alpha-Ti, pressure: 4 GPa; DFT (PBEsol); unit-cell edge length a: 2.866 angstrom; c-axis lattice parameter: 4.531 angstrom; crystal density: 4.934 g/cm^3; average nearest-neighbour interatomic distance: 2.805 angstrom; shortest Ti–X distance (X in the first shell): 2.805 angstrom; longest Ti–neighbour distance in the first coordination sphere: 2.866 angstrom [expt.: Ti (P63/mmc) at ambient pressure: density = 4.5 g/cm³ (wire); Ti (α, hP2, P63/mmc) at ambient pressure: a = 2.95, c = 4.684 Å (298 K)]